| compound | method | result |
|---|---|---|
| trigonal HfS2 (0001)/hexagonal MoSe2 (0001) heterojunction | r²SCAN+rVV10 with HSE06 band edges | barrier height for holes going from HfS2 to MoSe2 -1.50 eV; barrier height for electrons going from MoSe2 to HfS2 -1.05 eV |
| trigonal Mg3Nb6O11 (01-12)/cubic BaSnO3 (110) heterojunction | r²SCAN+rVV10 with HSE06 band edges | barrier height for holes going from Mg3Nb6O11 to BaSnO3 2.66 eV; barrier height for electrons going from BaSnO3 to Mg3Nb6O11 1.26 eV |
| hexagonal WSe2 (0001)/rhombohedral Al2O3 (0001) heterojunction | r²SCAN+rVV10 with HSE06 band edges | barrier height for holes going from WSe2 to Al2O3 2.31 eV; barrier height for electrons going from Al2O3 to WSe2 -4.47 eV |
| orthorhombic Ag2BaSnSe4 (100)/tetragonal Si3Ge (112) [diamond structure (110)] heterojunction | r²SCAN+rVV10 with HSE06 band edges | barrier height for holes going from Ag2BaSnSe4 to Si3Ge 0.165 eV; barrier height for electrons going from Si3Ge to Ag2BaSnSe4 0.213 eV |